Computed values

PET-OMat-S (machine-learned potential) predicts that cubic ScZrRuPt (space group #216) ((001) biaxial strain, ε∥ = +2%, ε⊥ = 0) has a strain energy Es of 13.13 meV atom⁻¹ and a mean in-plane normal stress in the tension-positive convention of 5.705 GPa.
vdW-DF-C09 predicts that cubic KTaO3 (space group #221) (-2.4% [001] uniaxial strain) has a strain energy Es of 11.15 meV atom⁻¹ and a uniaxial normal stress (compression negative) of -12.09 GPa.
r2SCAN predicts that rhombohedral Rb3Al2GaBi3H3 (space group #146) (+2% [1-100] uniaxial strain) has a strain energy Es of 1.647 meV atom⁻¹ and a uniaxial normal stress (compression negative) of 0.934 GPa.
PBEsol predicts that orthorhombic LaYO3 (space group #62) ((001)-plane biaxial strain: -1.2%) has a strain energy Es of 3.158 meV atom⁻¹ and a mean in-plane normal stress in the tension-positive convention of -2.866 GPa.
r2SCAN gives MgAgCl3 (space group P-31m) (+2.4% biaxial strain in the (11-20) plane) a strain energy Es of 3.045 meV atom⁻¹ and a mean in-plane normal stress in the tension-positive convention of 0.858 GPa.
r2SCAN gives trigonal ordered Mg0.25Hg0.75S (space group #156) (+6.75% shear deformation between [1-100] and [0001]) a strain energy Es of 4.819 meV atom⁻¹ and a τ_shear of 0.913 GPa.
PBEsol predicts that Cd4HgSeTe4 (space group I-4) (+2.4% uniaxial strain along [110], other dimensions held) has a strain energy Es of 3.595 meV atom⁻¹ and a uniaxial normal stress (compression negative) of 1.438 GPa.
CHGNet 0.3.0 (machine-learned potential) gives orthorhombic Ti3Co (space group #71) (+3% shear deformation between [100] and [001]) a strain energy Es of 1.312 meV atom⁻¹ and a τ_shear of 1.058 GPa.
LDA gives tetragonal RuAl2 (space group #139) (-2.25% [110] uniaxial strain) a strain energy Es of 7.028 meV atom⁻¹ and a uniaxial normal stress (compression negative) of -7.422 GPa.
r2SCAN predicts that cubic TiS2 (+6.75% shear deformation between [110] and [001]) has a strain energy Es of 11.89 meV atom⁻¹ and a τ_shear of 2.899 GPa.
Stillinger-Weber (force field) gives orthorhombic Zn3Se2Te (space group #44) ((001)-plane biaxial strain: -1.5%) a strain energy Es of 3.983 meV atom⁻¹ and a mean in-plane normal stress in the tension-positive convention of -1.744 GPa.
MACE-MPA-0 (machine-learned potential) predicts that tetragonal NbMoN (space group #129) ((001)-plane biaxial strain: +1%) has a strain energy Es of 3.630 meV atom⁻¹ and a mean in-plane normal stress in the tension-positive convention of 4.533 GPa.
LDA predicts that ScIn2AlN4 (space group Cmmm) (-3% uniaxial strain along [001]) has a strain energy Es of 11.59 meV atom⁻¹ and a uniaxial normal stress (compression negative) of -11.30 GPa.
r2SCAN gives layered hexagonal MgMoN2 (+2% [0001] uniaxial strain, lateral dimensions fixed) a strain energy Es of 6.486 meV atom⁻¹ and a uniaxial normal stress (compression negative) of 10.60 GPa.
PET-MAD-S 1.6 (machine-learned potential) gives wurtzite GaP ((11-20) biaxial strain, ε∥ = +3%, ε⊥ = 0) a strain energy Es of 21.15 meV atom⁻¹ and a mean in-plane normal stress in the tension-positive convention of 5.243 GPa.
PET-OMAD-S (machine-learned potential) gives CrB-type YGe ((001)-plane biaxial strain: -0.8%) a strain energy Es of 1.378 meV atom⁻¹ and a mean in-plane normal stress in the tension-positive convention of -1.268 GPa.
PBEsol predicts that NbRhSn (space group F-43m) (+0.75% uniaxial strain along [111]) has a strain energy Es of 0.600 meV atom⁻¹ and a uniaxial normal stress (compression negative) of 1.408 GPa.
r2SCAN predicts that CsKBrI (space group R3m) (-1% uniaxial strain along [0001]) has a strain energy Es of 0.144 meV atom⁻¹ and a uniaxial normal stress (compression negative) of -0.097 GPa.
PBEsol predicts that rhombohedral ordered Mg0.4Hg0.4Zn0.2S (space group #160) ((11-20)-plane biaxial strain: -0.75%) has a strain energy Es of 0.743 meV atom⁻¹ and a mean in-plane normal stress in the tension-positive convention of -0.688 GPa.
PBEsol predicts that trigonal ordered Mg0.125Zn0.875O (space group #156) ((0001)-plane biaxial strain: -3%) has a strain energy Es of 14.50 meV atom⁻¹ and a mean in-plane normal stress in the tension-positive convention of -6.665 GPa.
r2SCAN predicts that trigonal Ni2In3 (space group #164) ((11-20)-plane biaxial strain: +2%) (remark: doubtful) has a strain energy Es of 7.874 meV atom⁻¹.
r2SCAN+rVV10 predicts that h-BN (space group #194) (+3.6% [1-100] uniaxial strain) has a strain energy Es of 29.71 meV atom⁻¹ and a uniaxial normal stress (compression negative) of 29.99 GPa.
SevenNet-l3i5 (machine-learned potential) gives Pb2AlTaO6 (space group Fm-3m) (-2% biaxial strain in the (001) plane) a strain energy Es of 8.612 meV atom⁻¹ and a mean in-plane normal stress in the tension-positive convention of -5.725 GPa.
PET-OMat-S (machine-learned potential) gives orthorhombic ordered Si0.5Ge0.5 (space group #44) ((001)-plane biaxial strain: -2.4%) a strain energy Es of 11.51 meV atom⁻¹ and a mean in-plane normal stress in the tension-positive convention of -3.375 GPa.
N12 predicts that cubic Au (space group #225) ((111)-plane biaxial strain: +1.5%) (remark: doubtful) has a strain energy Es of 1.914 meV atom⁻¹.
LAK gives rhombohedral PbB2SnO6 (space group #148) (+3% [0001] uniaxial strain, lateral dimensions fixed) a strain energy Es of 3.153 meV atom⁻¹ and a uniaxial normal stress (compression negative) of 3.284 GPa.
r2SCAN predicts that tetragonal LaPdGe2Si (space group #107) ((100)-plane biaxial strain: +2%) (remark: doubtful) has a strain energy Es of 5.359 meV atom⁻¹.
Stillinger-Weber (force field) gives rhombohedral ordered Cd0.25Hg0.25Zn0.5S (space group #160) (-3% [11-20] uniaxial strain) a strain energy Es of 5.831 meV atom⁻¹ and a uniaxial normal stress (compression negative) of -2.548 GPa.
PET-OMAD-S (machine-learned potential) gives orthorhombic ordered In0.8Al0.2P0.8Sb0.2 (space group #44) (-0.75% [010] uniaxial strain) a strain energy Es of 0.297 meV atom⁻¹ and a uniaxial normal stress (compression negative) of -0.506 GPa.
PBEsol gives monoclinic Sc2S3 (space group #12) (-2.25% [010] uniaxial strain, lateral dimensions fixed) a strain energy Es of 4.601 meV atom⁻¹ and a uniaxial normal stress (compression negative) of -3.240 GPa.
r2SCAN gives delafossite CuGaO2 (-0.8% [0001] uniaxial strain) a strain energy Es of 0.991 meV atom⁻¹ and a uniaxial normal stress (compression negative) of -3.644 GPa.
r2SCAN gives Mg2PN3 (space group Cmc21) (+2% biaxial strain in the (100) plane, other dimensions held) a strain energy Es of 9.595 meV atom⁻¹ and a mean in-plane normal stress in the tension-positive convention of 6.867 GPa.